First-principles data

Calculations on an In atom (bonded to 5 O at 2.05 to 2.17 Å) in amorphous In-Ga-Zn oxide (In:Ga:Zn = 2:1:1) (defect-free, quenched sample 1) with r²SCAN with semicore states (remark: such values missed their lab check, which had only other elements; a learned potential made the glass) yield a ¹¹⁵In quadrupolar coupling constant C_Q of 273 MHz.
Calculations on a surface O atom (bonded to 2 H and In; donating an H bond to Cl, donating an H bond to O; 0.3 Å above the adsorbate-free surface's top heavy atom) beside intact adsorbed HfCl4 on amorphous InGaZnO₄ surface at a coverage of 6.9 OH per nm² (coverage 0.86 per nm²) with r²SCAN on r²SCAN+rVV10 geometries (remark: one small patch, and a learned potential made the glass; the surface is metastable, as it has a lower form; a bond of the surface opens) yield a ground-state Bader charge of O of -1.34 e and a Q_Bader of O (final state, incl. core-hole charge) of -0.85 e.
With CCSD(T)//ωB97X-D3(BJ), we obtain for gaseous AlCl2(NSi2H6) (name: dichloro(disilylamido)aluminium) a vertical ionization potential of 10.27 eV.
Calculations on N on O's site in beta-Ga2O3 (space group C2/m) (threefold (two tetrahedral Ga neighbors) O site, neutral, 1 unpaired electron, 1e20 defects/cm³, averaged over directions) with PBEsol (partly with r²SCAN force constants) + T-matrix and Boltzmann transport (remark: the same calculation in r2SCAN missed its lab check; leaves out scattering by the defect's spin or reorientation) yield a lattice thermal conductivity κL at 300 K for a boundary mean free path of 20 nm of 5.63 W m-1 K-1, a lattice thermal conductivity κL at 300 K for a boundary mean free path of 100 nm of 9.17 W m-1 K-1 and a lattice thermal conductivity κL at 300 K for a boundary mean free path of 1000 nm of 13.8 W m-1 K-1.
With LAK on r²SCAN geometries, we obtain for an O atom (bonded to 2 In and 1 Ga; 2.61 Å from the defect) at interstitial H (charge +1; as a hydroxyl; nearest metals Zn at 2.5 Å, In at 2.6 Å, Ga at 2.6 Å, In at 2.7 Å and In at 3.0 Å) in amorphous In-Ga-Zn oxide (In:Ga:Zn = 4:1:1) (remark: such values missed their lab check; a learned potential made the glass) a ¹⁷O quadrupole coupling constant (C_Q) of 4.30 MHz.
With r²SCAN, we obtain for a Ga atom (bonded to 4 O; 3.00 Å from the defect) at interstitial H (charge -1; as H on metal; nearest metals Ga at 1.5 Å, Zn at 2.6 Å, Ga at 3.0 Å, Ga at 3.0 Å and Ga at 3.1 Å) in amorphous In-Ga-Zn oxide (In:Ga:Zn = 1:3:2) (remark: such values missed their lab check; a learned potential made the glass; usually not the lowest form at this charge; the sign means little, as η is near 1) a ⁷¹Ga quadrupolar coupling constant C_Q of -14.3 MHz and a quadrupolar asymmetry parameter ηQ of 0.92.
Calculations on the reaction O-H* + SiH(NMe2)3 → O-SiH(NMe2)2* + HNMe2 (SiH(NMe2)3 = tris(dimethylamino)silane) on a-SiO₂ with a surface OH coverage of 4.1 per nm² (1.45 nm² cell, gas at 10 Pa) with transition-state theory on ωB97M-V//r²SCAN+rVV10 (remark: r2SCAN+rVV10 missed its lab check on sticking probabilities; one patch of a glass that a learned potential made; the slab has a lower form) yield an Arrhenius activation energy for reaction from the adsorbed state (250 °C) of 0.63 eV, a log10 k_fwd (k_fwd in s⁻¹, adsorbed reactant) at 250 °C of 6.3, a log10(k_rev/s⁻¹) at 250 °C of 3.2 and a log10 γ (γ = reaction probability per collision) at 250 °C of -2.6.
With TASK, we obtain for an O vacancy with 2 N in place of 2 O beside it near the interface of amorphous HfO₂ on amorphous InGaZn₄O₇ (0.6 Å into the amorphous InGaZn4O7 from interface 1) (remark: one site in one model; one charge is only metastable; the glass itself may hold the carrier; a nearby site is lower; a lower state of another sort isn't counted; the defect moves or rebonds away from this site; includes a wider rearrangement of the stack; an unsure charge correction; the same calculation in HSE06 missed its lab check) a thermodynamic transition level ε(+3/+2) relative to the valence band maximum of amorphous InGaZn₄O₇ of -0.41 eV.
With r²SCAN+rVV10, we obtain for a platinum adatom on silver (111) (remark: this method missed its lab check on barriers) an Ed (hopping, easiest direction) of 0.052 eV.
Calculations on the formation of Ni(SiH₂Cl)Cl(CO)₃ from Ni(CO)₃ and SiH₂Cl₂ by gas-phase oxidative addition with r²SCAN-D4//ωB97X-D3(BJ) (remark: the same calculation in ωB97M-V missed its lab check on transition metals' reaction enthalpies; a species has a lower, rearranged form; the path may end in a higher isomer of the product) yield an enthalpy change of the reaction at 298 K of 50.2 kJ/mol.
With transition-state theory on ωB97M-V//PBE0-D3(BJ), we obtain for the gas-phase reaction Hf(NMe2)3(OEt) → HfH(NMe2)3 + MeCHO (remark: not checked against measurements; the saddle lies below the separated products; a lower saddle may have been missed) a log10 of the high-pressure-limit unimolecular rate constant k∞ in s⁻¹ at 200 °C of -10.3, a log10 of the high-pressure-limit unimolecular rate constant k∞ in s⁻¹ at 300 °C of -6.2 and a log10 of the high-pressure-limit unimolecular rate constant k∞ in s⁻¹ at 400 °C of -3.4.
With PBEsol, we obtain for the [11̄1] step on the (110) surface of MoSi₂ (C11b structure, unreconstructed, one layer high, from the vicinal (3 2 -1) surface with terraces 9.8 Å wide, lowest-energy edge termination in PBEsol at midway chemical potentials, whose least coordinated atom is Si with 5 neighbours, stoichiometric) (remark: such dipoles came out smaller than the few measured ones) a dipole moment per step-edge period μ_step (positive for a work function decrease) of -0.143 D.
With RPBE//rev-vdW-DF2, we obtain for CH₂CHCHCH₂ adlayer on the Rh(111) surface (1.01 nm² cell) (remark: at best metastable in rev-vdW-DF2; a forced packing, past saturation) a mean adsorption energy per adsorbate at 5.0 per nm² (negative values mean binding) of 0.75 eV.
With HSE06 on r²SCAN geometries, we obtain for a Zn atom (bonded to 4 O; to 5 O without the defect; 3.48 Å from the defect) at interstitial H (charge +1; as a hydroxyl; nearest metals Zn at 2.3 Å, In at 2.7 Å, Zn at 2.7 Å, Zn at 2.8 Å and In at 2.8 Å) in amorphous indium-zinc oxide (1:3 In:Zn) (remark: such values missed their lab check; a learned potential made the glass) a ⁶⁷Zn quadrupole coupling constant (C_Q) of 40.3 MHz.
With rev-vdW-DF2, we obtain for SiHF₂* → SiHF* + F* on Ir(211) a F-Si separation at the saddle point for the dissociating bond of 2.41 Å, a magnitude of the imaginary frequency at the transition state in the rigid-slab approximation of 190 1/cm, a net Bader charge of the adsorbate at the transition state of 0.17 e and an E_ZPE(TS) − E_ZPE(IS) of -0.04 eV.
Calculations on substitutional N at a lattice site 0.8 Å below the stepped Ru(101̄5) surface (N relaxes off the site) with BEEF-vdW on rescaled rev-vdW-DF2 geometries (remark: the same calculation in rev-vdW-DF2 missed its lab check on pure metals; metastable, as a structure with a displaced host atom lies over 1 eV lower) yield a formation energy of substitutional N at the Ru site relative to NH₃(g) − 3/2 H₂(g) and Ru(s) of 1.91 eV and an E_segr from a like site at 3.9 Å depth to this site (negative if exothermic) of -1.85 eV.